cubic perovskite LaAlO3; PBEsol+D3(BJ); calculated band gap Eg 3.23 eV; vs measured: LaAlO3 (perovskite): band gap = 5.6 eV (d-state bandgap)
AlInGa6P2As6 (Cm, no. 8); RPBE; calculated smallest valence-to-conduction band gap at the same k-point 0.904 eV
As4Ga3AlN8 (P-4, no. 81); PET-MAD-S 1.6 (machine-learned potential) (remark: without LO-TO splitting); highest phonon wavenumber at q = 0 (without LO–TO splitting) 855 cm-1
MnCoNiGe (F-43m, no. 216); SevenNet-l3i5 (machine-learned potential); stiffness matrix element C11 169.4 GPa; stiffness matrix element C12 193.1 GPa; stiffness matrix element C44 32.90 GPa